With DFT-PBE, we obtain for ScGa<sub>2</sub>AlN<sub>4</sub> in No. 8 a mean electronic relative permittivity of 8.261 and a long-wavelength refractive index (mean over directions) of 2.874. With DFT-PBE, we obtain for Li<sub>2</sub>TaNbO<sub>6</sub> in No. 146 a mean electronic relative permittivity of 5.219, a long-wavelength refractive index (mean over directions) of 2.284 and a birefringence (extraordinary less ordinary index) of -0.015. Calculations on In<sub>2</sub>ScAlO<sub>6</sub> in No. 146 with DFT-PBEsol yield a mean electronic relative permittivity of 4.494, a long-wavelength refractive index (mean over directions) of 2.120 and a birefringence (extraordinary less ordinary index) of -0.080. Calculations on Zn<sub>2</sub>HfGeO<sub>6</sub> in No. 146 with DFT-PBEsol yield a mean electronic relative permittivity of 4.681, a long-wavelength refractive index (mean over directions) of 2.164 and a birefringence (extraordinary less ordinary index) of -0.031. Calculations on ScBiGa<sub>2</sub>O<sub>6</sub> in No. 146 with DFT-PBEsol yield a mean electronic relative permittivity of 5.587, a long-wavelength refractive index (mean over directions) of 2.364 and a birefringence (extraordinary less ordinary index) of -0.048. With DFT-PBE, we obtain for B<sub>2</sub>SbAs in No. 115 (remark: doubtful) a mean electronic relative permittivity of 10.94 and a long-wavelength refractive index (mean over directions) of 3.308. With PBE+D3(BJ), we obtain for ZrCl<sub>4</sub> in No. 13 a mean electronic relative permittivity of 3.372. Calculations on Cu<sub>2</sub>ScGaO<sub>4</sub> in No. 164 with DFT-PBEsol yield a mean electronic relative permittivity of 6.064 and a long-wavelength refractive index (mean over directions) of 2.463. With DFT-PBE, we obtain for SiGe<sub>5</sub>N<sub>8</sub> in No. 82 a mean electronic relative permittivity of 5.610 and a long-wavelength refractive index (mean over directions) of 2.369. Calculations on HfSiC<sub>2</sub> in No. 186 with DFT-PBEsol (remark: doubtful) yield a mean electronic relative permittivity of 12.78. Calculations on BaPbHfZrO<sub>6</sub> in No. 47 with DFT-PBEsol yield a mean electronic relative permittivity of 5.720. With DFT-PBEsol, we obtain for Cs<sub>3</sub>RbO<sub>4</sub> in No. 5 a mean electronic relative permittivity of 3.172 and a long-wavelength refractive index (mean over directions) of 1.781. With DFT-PBE, we obtain for ZnCdSSe in No. 6 (remark: doubtful) a mean electronic relative permittivity of 7.027 and a long-wavelength refractive index (mean over directions) of 2.651. Calculations on CaAl<sub>2</sub>SnO<sub>6</sub> in No. 148 with DFT-PBEsol yield a mean electronic relative permittivity of 3.214, a long-wavelength refractive index (mean over directions) of 1.793 and a birefringence (extraordinary less ordinary index) of -0.118. With DFT-PBE, we obtain for KNaTe in No. 216 a mean electronic relative permittivity of 3.915, a long-wavelength refractive index (mean over directions) of 1.979 and a birefringence (extraordinary less ordinary index) of 0.000. With DFT-r2SCAN, we obtain for BeCd<sub>2</sub>Te<sub>3</sub> in No. 44 a mean electronic relative permittivity of 7.406 and a long-wavelength refractive index (mean over directions) of 2.721.